compound; symmetry; method; result
β-nickel diarsenate; C2/m; r2SCAN+U; "minimum arsenic–oxygen bond distance d_min 1.68 Å; minimum nickel–oxygen bond distance d_min 2.07 Å"
Ag₅In; C2/m; r²SCAN; "first-neighbor distance r(Ag–Ag) 2.92 Å; minimum silver–indium bond distance d_min 2.93 Å"
Rb₃TlAt₄; I4/mmm; r2SCAN+rVV10; "minimum thallium–astatine bond distance d_min 3.58 Å; minimum rubidium–astatine bond distance d_min 3.68 Å"
C₂₀H₂₀MnN₆O₁₀; P1̄; r2SCAN+rVV10; "first-neighbor distance r(C–C) 1.36 Å; minimum manganese–nitrogen bond distance d_min 2.16 Å"
Ti₈In₂C₃N₃; P3̄m1; r²SCAN; "minimum titanium–carbon bond distance d_min 2.05 Å; minimum titanium–nitrogen bond distance d_min 2.07 Å; minimum titanium–indium bond distance d_min 2.98 Å"
ZrRuIrAl; F-43m; r²SCAN; "minimum ruthenium–aluminum bond distance d_min 2.72 Å; minimum zirconium–iridium bond distance d_min 2.72 Å; minimum zirconium–ruthenium bond distance d_min 2.72 Å"
LuRu₂Si₂; I4/mmm; r²SCAN; "minimum ruthenium–silicon bond distance d_min 2.35 Å; minimum lutetium–ruthenium bond distance d_min 3.13 Å"
Y₂RhAs; Amm2; r²SCAN; "minimum rhodium–arsenic bond distance d_min 2.80 Å; minimum yttrium–rhodium bond distance d_min 2.90 Å"
Sr₂Au₄In₂Ga; I4/mmm; r²SCAN; "minimum gold–gallium bond distance d_min 2.56 Å; minimum indium–gallium bond distance d_min 2.85 Å; minimum strontium–gold bond distance d_min 3.33 Å"
ZrPtH; P4/nmm; r²SCAN; "minimum zirconium–hydrogen bond distance d_min 2.13 Å; minimum zirconium–platinum bond distance d_min 2.77 Å"
Mg₂Pt₅Cu; I4/mmm; r²SCAN; "minimum magnesium–platinum bond distance d_min 2.74 Å; minimum platinum–copper bond distance d_min 2.74 Å; first-neighbor distance r(Pt–Pt) 2.74 Å"
Fe₈Co₂Rh; C2/m; r²SCAN; "minimum iron–cobalt bond distance d_min 2.43 Å; first-neighbor distance r(Fe–Fe) 2.46 Å; minimum iron–rhodium bond distance d_min 2.53 Å"
HgAlSe₂; I4/mcm; r2SCAN+rVV10; "minimum aluminum–selenium bond distance d_min 2.40 Å; minimum mercury–selenium bond distance d_min 3.01 Å"
CrPaGe₂O₈; I4̄m2; r2SCAN+U; "minimum germanium–oxygen bond distance d_min 1.73 Å; minimum chromium–oxygen bond distance d_min 2.10 Å; minimum protactinium–oxygen bond distance d_min 2.16 Å"
NdPt₂Si₂; P4/nmm; r²SCAN; "minimum platinum–silicon bond distance d_min 2.44 Å; minimum neodymium–silicon bond distance d_min 3.21 Å"
Mg₂ZrN₂; P3̄m1; r2SCAN+rVV10; "minimum magnesium–nitrogen bond distance d_min 2.23 Å; minimum zirconium–nitrogen bond distance d_min 2.24 Å"
HfSnO4; I-4m2; r²SCAN; "minimum tin–oxygen bond distance d_min 2.05 Å; minimum hafnium–oxygen bond distance d_min 2.06 Å"
Ba₂RuAgN; P4/mmm; r2SCAN+rVV10; "minimum ruthenium–nitrogen bond distance d_min 1.89 Å; minimum barium–nitrogen bond distance d_min 2.87 Å; minimum barium–silver bond distance d_min 3.44 Å"
Mg4Ru; I4/m; r²SCAN; minimum magnesium–ruthenium bond distance d_min 2.70 Å
C3H6O2; Pnma; r2SCAN+rVV10; "minimum hydrogen–oxygen bond distance d_min 0.98 Å; minimum carbon–hydrogen bond distance d_min 1.09 Å; minimum carbon–oxygen bond distance d_min 1.22 Å"
Fr₂RaAm₂O₇; I4/mmm; r²SCAN; "minimum americium–oxygen bond distance d_min 1.96 Å; minimum radium–oxygen bond distance d_min 2.99 Å; minimum francium–oxygen bond distance d_min 3.14 Å"
Ni₄GaB; Immm; r²SCAN; "first-neighbor distance r(B–B) 1.70 Å; minimum nickel–boron bond distance d_min 1.92 Å; minimum nickel–gallium bond distance d_min 2.46 Å"
LaNi5Ge3; Cmcm; r²SCAN; "minimum nickel–germanium bond distance d_min 2.27 Å; minimum lanthanum–germanium bond distance d_min 3.16 Å"
Sr₂Pd₄InBi₃; P4̄m2; r2SCAN+rVV10; "minimum palladium–bismuth bond distance d_min 2.69 Å; minimum palladium–indium bond distance d_min 2.74 Å; minimum strontium–palladium bond distance d_min 3.54 Å"
Li4AgCl6; Cc; r²SCAN; "minimum lithium–chlorine bond distance d_min 2.28 Å; minimum silver–chlorine bond distance d_min 2.43 Å"
V2FeGa; Ama2; r²SCAN; "first-neighbor distance r(V–V) 2.32 Å; minimum vanadium–iron bond distance d_min 2.33 Å; minimum iron–gallium bond distance d_min 2.59 Å"
Rb₆SeI₂Br₂; C2/m; r2SCAN+rVV10; "minimum rubidium–selenium bond distance d_min 3.25 Å; minimum rubidium–bromine bond distance d_min 3.39 Å; minimum rubidium–iodine bond distance d_min 3.68 Å"
Y4MgAl3; P4/mmm; r²SCAN; "minimum yttrium–aluminum bond distance d_min 3.13 Å; minimum yttrium–magnesium bond distance d_min 3.17 Å"
La6Co2Bi; Immm; r²SCAN; "minimum lanthanum–cobalt bond distance d_min 2.54 Å; minimum lanthanum–bismuth bond distance d_min 3.26 Å"
BaAgZn2; Cmcm; r²SCAN; "minimum silver–zinc bond distance d_min 2.66 Å; minimum barium–silver bond distance d_min 3.23 Å"
C13H11BrN2O3S; P21; r2SCAN+rVV10; "minimum hydrogen–nitrogen bond distance d_min 1.02 Å; minimum hydrogen–oxygen bond distance d_min 1.02 Å; minimum carbon–hydrogen bond distance d_min 1.08 Å; minimum carbon–nitrogen bond distance d_min 1.29 Å; minimum carbon–oxygen bond distance d_min 1.34 Å; first-neighbor distance r(C–C) 1.38 Å"
Y2Ru2In; P4/mbm; r²SCAN; "first-neighbor distance r(Ru–Ru) 2.47 Å; minimum ruthenium–indium bond distance d_min 2.80 Å; minimum yttrium–ruthenium bond distance d_min 2.91 Å"